Calculated properties

Q: What does r2SCAN give for Mg4CdZnSbAs3 in P3m1?
A: The calculated band gap Eg is 0.3 eV.

Q: What does r2SCAN give for GeTe in R-3m?
A: The calculated minimum direct band gap is 0.41 eV.

Task: estimate the r2SCAN result for Y2Ti2O7 in P21.
Answer: ε∞ 4.94, lowest Γ-point optical vibrational wavenumber 78 1/cm, highest phonon frequency at Γ with the non-analytical term correction 852 1/cm and average polar-mode frequency ⟨ω⟩ 184 1/cm

Task: estimate the r2SCAN result for ScRh(BO3)2 in R-3 (temperature: 300, grain: 1000).
Answer: maximum directional lattice thermal conductivity at room temperature from the Boltzmann transport equation with r2SCAN 29.08 W/m-K, Tr(κL)/3 of the isotopically pure material at room temperature (BTE, r2SCAN functional) 26.27 W/m-K, r2SCAN BTE 4ph share of heat-carrying phonon scattering at room temperature 2.8 %, Λ at κ_cum/κL = 0.5 (r2SCAN phonon BTE, 300 K) 71.5 nm, BTE-calculated LTC along the a axis at room temperature using r2SCAN 29.08 W/m-K and component of the lattice thermal conductivity tensor along b at room temperature (DFT-r2SCAN, BTE) 29.08 W/m-K

Q: What does r2SCAN give for ZnBeO2 in I-42d (temperature: 300)?
A: The lattice contribution to the c-axis thermal conductivity at room temperature from Boltzmann transport theory at the r2SCAN level is 23.44 W/m-K.

Q: What does phonons at Γ and the response to a field (r2SCAN) give for LuCuTe2 in P3m1 (temperature: 900, bands: hse06, carriers: electrons, doping: 19)?
A: The ε_static as supplied to AMSET is 17.0 and the effective PO phonon energy ħω_PO is 17 meV.

Q: What does r2SCAN give for LiAgSc2S4 in Imma?
A: The net spin moment is 0.0 Bohr magnetons per atom.

Task: estimate the r2SCAN+rVV10 result for YBiO4 in C2/c.
Answer: E_form -2.2 eV per atom

Q: What does r2SCAN give for VMo3N in P4/nmm?
A: The max. atomic moment is 0.99 μB, the spontaneous magnetization is 0.00 T, the absolute value of the spin polarization at EF is 0.00 % and the E(lowest non-FM order) − E(FM) is -77 meV per magnetic atom.

Q: What does r2SCAN+rVV10 give for TlNbO2Br2 in Amm2?
A: The cell volume per atom is 23 Å^3/atom.

Q: What does r2SCAN+rVV10 give for the (100) Pt5Zn4Ga surface in Cmmm?
A: The γ_surf is 2.0 J/m^2.

Task: estimate the r2SCAN+U result for CsNiO2 in Cmce.
Answer: max. atomic moment 1.79 μB, spontaneous magnetization 0.00 T and E(lowest non-FM order) − E(FM) -60 meV per magnetic atom